According to r2SCAN+rVV10, the reaction Si-H* + Mo(NMe2)4 → Si-Mo(NMe2)3* + HNMe2 (Mo(NMe2)4 = tetrakis(dimethylamido)molybdenum) on Si(100) (2×1) reconstructed surface with every dimer atom capped by one H (1.18 nm² surface unit cell) (remark: this method missed its lab check on barriers; a higher saddle may lie on the way; an electron probably moves on adsorption) has an activation barrier (from the adsorbed state) of 0.72 eV.

According to HSE06-D3(BJ)//r2SCAN+rVV10 with a CCSD(T) cluster correction, the etch step (*O)3Si(CH3) + HCl(g) → (*O)3SiCl + CH4(g) (HCl replacing CH3) on α-cristobalite SiO2(101) with 4.9 Si-CH3 per nm² (1.63 nm² supercell) (remark: r2SCAN+rVV10 missed its lab check on barriers) has an activation barrier (from the adsorbed state) of 2.22 eV, a transition-state energy (relative to the separated reactants) of 1.93 eV, a reverse barrier (from the adsorbed products) of 3.10 eV and an overall barrier (largest rise from any state to a later one, desorption included) of 2.22 eV.

According to HSE06-D3(BJ)//r2SCAN+rVV10, the reaction Si-H* + SiMe3(NMe2) → Si-NMe2* + SiHMe3 (SiMe3(NMe2) = (dimethylamino)trimethylsilane) on β-Si3N4(0001) (surface groups per nm²: 6.0 Si-H, 6.0 NH) (1.50 nm² surface unit cell) (remark: r2SCAN+rVV10 missed its lab check on barriers) has an activation barrier (from the adsorbed state) of 2.14 eV and a transition-state energy (relative to the separated reactants) of 1.45 eV.

According to rev-vdW-DF2//r2SCAN+rVV10, the reaction SiHCl3(g) → SiHCl2* + Cl* (dissociative adsorption) at the two atoms of one dimer (bare Si and bare Si) on H-passivated Si(001)-2×1, except at the reaction site, with a single subsurface Ge atom just below that site (surface cell area 2.36 nm²) (remark: r2SCAN+rVV10 missed its lab check on barriers) has an activation barrier (from the adsorbed state) of 0.19 eV, a transition-state energy (relative to the separated reactants) of -0.16 eV, a reverse barrier of 2.10 eV and an overall barrier (largest rise from any state to a later one) of 0.19 eV.